First-principles data

LDA predicts that a Sb atom occupying a P lattice site in BaInP in Pnma (1 out of 8) has a DOS within ~0.4 eV of EF of 0.203 states/eV per atom.
HSEsol predicts that an Ag atom occupying a Mo lattice site (next to 4 Nb and 4 W) in Nb₃W₂Mo₄ in P3̄m1 (1 out of 16) has a DOS within ~0.4 eV of EF of 0.443 states/eV per atom.
r²SCAN gives Ba₄Au₃Zn in Pmm2 a DOS within ~0.4 eV of EF of 0.745 states/eV per atom.
HSE06 gives NiCu3 in I4/mmm a DOS within ~0.4 eV of EF of 0.292 states/eV per atom.
r²SCAN predicts that HfCoNi₄ in F4̄3m has a DOS within ~0.4 eV of EF of 0.790 states/eV per atom, a spin polarization around the Fermi energy of -38.09 % and a maximum spin magnetic moment on a single atom of 1.811 μ_B.
OFR2 gives a Mo atom occupying a Ru lattice site (site 4 of 5) in Ru₅Co₃ in P3m1 (Mo doping level: 20%) a DOS within ~0.4 eV of EF of 1.040 states/eV per atom and a maximum spin magnetic moment on a single atom of 1.500 μ_B.
PBEsol gives the neutral Ca vacancy (site 3 of 6) in SrCa₃Zn in Cm (supercell of 30 atoms) a DOS within ~0.4 eV of EF of 1.172 states/eV per atom.
r²SCAN gives Pt2Ni3CuAl6 in Amm2 a DOS within ~0.4 eV of EF of 0.305 states/eV per atom.
r²SCAN gives neutral interstitial H in ScCoH₃ in Cmcm (supercell of 40 atoms) a DOS within ~0.4 eV of EF of 0.191 states/eV per atom, a spin polarization around the Fermi energy of 49.14 %, a total spin moment ms of the cell of 8.999 μ_B and a maximum spin magnetic moment on a single atom of 1.198 μ_B.
PBEsol predicts that W₂SiN in P2 has a DOS within ~0.4 eV of EF of 0.400 states/eV per atom, a G_VRH of 91.25 GPa, an E_VRH of 246.8 GPa, a Poisson's ratio (Hill) of 0.352, a longitudinal sound speed in the polycrystalline material of 5.460 km/s and a transverse acoustic velocity vT in polycrystalline form of 2.609 km/s.
PBEsol gives a Pb atom occupying a Si lattice site (site 5 of 6) in SnSi₆C₂Ge₅ in R3m (1 out of 18) a DOS within ~0.4 eV of EF of 0.098 states/eV per atom.
HSE06 predicts that Cr substituting for Cu in infinite-layer SrCuO2 in P4/mmm (1 in 8) has a DOS within ~0.4 eV of EF of 0.002 states/eV per atom and a total spin moment ms of the cell of 5 μ_B.
optB88-vdW predicts that the neutral La vacancy (site 2 of 2) in La₆CO₅ in C2/m (supercell of 36 atoms) has a DOS within ~0.4 eV of EF of 0.345 states/eV per atom.
HSEsol predicts that Zn substituting for V in D022 VAl3 in I4/mmm (1 in 9) has a DOS within ~0.4 eV of EF of 0.172 states/eV per atom.
vdW-DF predicts that an O atom occupying a N lattice site in Ca₃ZnN in Pm3̄m (1 out of 8) (remark: doubtful) has a DOS within ~0.4 eV of EF of 0.678 states/eV per atom.
PBEsol predicts that Sb substituting for Ge in Mn3GeC in R-3m (1 in 7) has a DOS within ~0.4 eV of EF of 0.740 states/eV per atom, a spin polarization around the Fermi energy of -28.31 %, a total spin moment ms of the cell of 18.79 μ_B and a maximum spin magnetic moment on a single atom of 0.883 μ_B.
optB86b-vdW gives MgHfNiZn in F4̄3m a DOS within ~0.4 eV of EF of 0.534 states/eV per atom.
LDA predicts that W substituting for Zr in HfZrAl4 in F-43m (1 in 4) has a DOS within ~0.4 eV of EF of 0.428 states/eV per atom.
vdW-DF predicts that a Zr atom occupying a Nb lattice site (site 2 of 2) in PtTiNb₂S₈ in P3m1 (1 out of 8) has a DOS within ~0.4 eV of EF of 0.372 states/eV per atom.
r2SCAN+SOC gives a neutral H interstitial in Au2AgCuIn2 in P-4m2 (24-atom cell) a DOS within ~0.4 eV of EF of 0.353 states/eV per atom.
r²SCAN predicts that the neutral Pt vacancy (next to 6 Al and 3 U) in UPtAl in P6̄2m (supercell of 27 atoms) has a DOS within ~0.4 eV of EF of 1.011 states/eV per atom, a spin polarization around the Fermi energy of 47.09 %, a total spin moment ms of the cell of 21.64 μ_B and a maximum spin magnetic moment on a single atom of 2.323 μ_B.
r2SCAN+D3(BJ) predicts that TaMoS₄ in R3m has a DOS within ~0.4 eV of EF of 0.333 states/eV per atom.
HSE06 gives ZnInGa in P1̄ a DOS within ~0.4 eV of EF of 0.307 states/eV per atom.
r²SCAN gives Sc substituting for Fe in L12 FePd3 in Pm-3m (1 in 8) a DOS within ~0.4 eV of EF of 0.685 states/eV per atom, a spin polarization around the Fermi energy of -32.82 %, a total spin moment ms of the cell of 31.25 μ_B and a maximum spin magnetic moment on a single atom of 3.609 μ_B.